Computed values

formula	symmetry	system	functional	remark	E_surf [J m⁻²]
Ti4MnInGa2	P4/mmm	(310) facet	DFT-r2SCAN	-	1.73
YPtAl	P-6m2	(10-11) facet	DFT-r2SCAN	-	1.16
BeB2N2	Pnnm	(130) facet	DFT-r2SCAN	perhaps lowered by a distortion	0.67
CaY2O4	Fd-3m	(311) facet	DFT-r2SCAN	-	1.37
FeNiSi	Pnma	(210) facet	DFT-r2SCAN	-	1.90
Sc4Co3B4	P6/mmm	(10-11) facet	DFT-r2SCAN	-	1.80
ZrSnSe3	Pnma	(102) facet	DFT-r2SCAN	-	0.12
Mn3Al	P63/mmc	(30-31) surface	DFT-r2SCAN	-	1.67
Zr4PtSi4	C2/m	(114) surface	DFT-r2SCAN	-	1.70
As4Te4	P21/c	(110) facet	r2SCAN+rVV10	-	0.22
Ba3NbO6	P1	(01-1) facet	DFT-r2SCAN	-	0.53
MnCo3	Immm	(112) facet	DFT-r2SCAN	-	2.61
Na4MgWO6	C2/m	(131) facet	r2SCAN+rVV10	-	0.85
TiMnFeGa	F-43m	(210) facet	r2SCAN+rVV10	-	2.20
PdTiO4	Cmmm	(130) facet	DFT-r2SCAN	-	1.43
Ti2MoFe4Sn	P4/mmm	(102) facet	DFT-r2SCAN	-	2.27
Tl2W2O7	P-1	(111) facet	DFT-r2SCAN	-	0.28
V9Mn12InGa2	I4/mmm	(001) surface	DFT-r2SCAN	-	1.78
WFe7C	I-4m2	(312) facet	DFT-r2SCAN	-	2.58
BiFeMoSbO7	Cc	(021) surface	r2SCAN+rVV10	perhaps lowered by a distortion	0.70
YCr2ZrO6	P21	(100) surface	DFT-r2SCAN	-	0.95
ScTi4Mn2	I4/mmm	(110) facet	DFT-r2SCAN	-	1.70
ZrNb3Fe8	I-42d	(103) facet	DFT-r2SCAN	-	2.71
K4Pt5I6Cl12	P-1	(001) facet	DFT-r2SCAN	-	0.03